Simulation summary

HSE06+D3(BJ) run on interstitial oxygen near the interface between amorphous Al2O3 and monolayer MoS2, 0.2 Å into the monolayer MoS2 from interface 1, bonded to 1 S at charge 0, bonded to 1 Al + 1 S at charge -2 (remark: one site in one model; one charge is only metastable; includes a wider rearrangement of the stack; not converged with the cell's size; this method missed its lab check) finished: optical charge transition level from -2 to -1 with respect to the VBM of single-layer MoS2, positive upward = 1.98 eV, reorganisation energy released in charge state -1 after vertical charge transition from -2 = 0.25 eV, total mass-weighted displacement, -1/-2 = 1.8 amu^½ Å